{"compound": "HZO", "space_group": "P2_1", "system": "Be_Zr center, alloy with ordered site occupancies", "method": "DD-RSH-CAM", "r_min(Be–O), charge state q = +3 [angstrom]": 1.62, "Be displacement from the ideal lattice site, charge state +3 [angstrom]": 0.91, "r_min(Be–O), charge state q = +2 [angstrom]": 1.65, "Be displacement from the ideal lattice site, charge state +2 [angstrom]": 0.68, "r_min(Be–O), charge state q = -2 [angstrom]": 1.55, "Be displacement from the ideal lattice site, charge state -2 [angstrom]": 1.07}